Computed values

Within optB88-vdW, HfTiGe (No. 139) is found to have a N(E) within ~0.4 eV of E_F of 0.888 states/eV per atom.